When the first transition state in the aqueous cleavage of the Si-O bond of SiH-O at a corner of the cage Si4O6, whose other corners bear H (a cluster model of hydrogen silsesquioxane) by water (helped by H3PO4) (3 further explicit waters, etchant at 1 mol/L, associative path; at this point: Si-O forms) is calculated with ωB97M-V/SMD//B3LYP-D4, the WBI of the Si–O bond to the leaving group is 0.66, the intrinsic atomic orbital (IAO) charge on the Si center is 1.59 e, the IAO-derived partial atomic charge on the O being displaced is -1.00 e and the WBI of the forming Si–O bond is 0.22. We ran ωB97M-V/SMD//B3LYP-D4 on the third transition state in the aqueous cleavage of the Si-O bond of Si(OSi(OH)3)2F-OSi(OH)3 (a cluster model of SiO2) by water (helped by H3PO4) (3 further explicit waters, etchant at 1 mol/L, associative path; at this point: H transfer) and found that its WBI of the Si–O bond to the leaving group is 0.39, its intrinsic atomic orbital (IAO) charge on the Si center is 1.94 e and its IAO-derived partial atomic charge on the O being displaced is -0.92 e. We ran ωB97M-V/SMD//B3LYP-D4 on the intermediate in the aqueous cleavage of the Si-O bond of Si(OH)3-OSiH3 (a cluster model of SiO2) by water (helped by ethylenediamine) (3 further explicit waters, etchant at 1 mol/L, associative path; at this point: adduct) and found that its WBI of the Si–O bond to the leaving group is 0.49, its intrinsic atomic orbital (IAO) charge on the Si center is 1.85 e and its IAO-derived partial atomic charge on the O being displaced is -1.02 e. We ran ωB97M-V/SMD//B3LYP-D4 on the intermediate in the aqueous cleavage of the Si-O bond of Si(NHSiH3)(OSiH3)(OH)-OSiH3 (a cluster model of silicon oxynitride) by OH⁻ (3 further explicit waters, etchant at 1 mol/L, associative path; at this point: adduct) and found that its WBI of the Si–O bond to the leaving group is 0.51, its intrinsic atomic orbital (IAO) charge on the Si center is 1.81 e and its IAO-derived partial atomic charge on the O being displaced is -1.02 e.